formula, space group, experiment, functional, result
VFeP, "Pnma, #62", -, r2SCAN meta-GGA, largest atom-resolved magnetic moment 0.66 Bohr magnetons; magnetisation μ0M 0.00 T; unsigned degree of spin polarisation at EF 0.0 %; E(lowest non-FM order) − E(FM) -7 meV per magnetic atom
BaNiP, "P63/mmc, #194", -, r2SCAN meta-GGA, magnetic moment per atom 0.00 μB per atom
ZnGaAsTe, Pmn21, -, DD-r2SCANH with spin-orbit coupling, theoretical VBM–CBM gap 1.41 eV
CsTlSnSe3, "Cmc21, #36", -, r2SCAN+rVV10, E_form -0.74 eV per atom
Fe2O3(OH), "C2/m, #12", -, r2SCAN+rVV10, V/N 8.7 Å3/atom
beta-manganese thiogallate, -, -, r2SCAN meta-GGA, E_form -0.92 eV per atom
BaFeCu2As2, "Cmcm, #63", -, DFT (PBE), E_form -0.45 eV per atom
Tm4NiGe3, "Cm, #8", -, DFT (PBE), mass per unit volume 9.18 g/cc; energy relative to competing phases 78 meV per atom; DOS(EF) 0.92 per eV per atom
Sr4Co2Fe2O11, "Immm, #71", -, r2SCAN meta-GGA, E_form -2.18 eV per atom
iron(II) fluoride, "Cm, #8", "FeF2 (P42/mnm): formation enthalpy = -702.9 kJ/mol, or -2.4284 eV/atom (298 K)", DFT (PBE), E_form -1.82 eV per atom
UFe2P2, "I4/mmm, #139", -, r2SCAN meta-GGA, magnetic moment per atom 0.22 μB per atom
K2PtF4, "P4/mmm, #123", -, r2SCAN+rVV10, magnetic moment per atom 0.00 μB per atom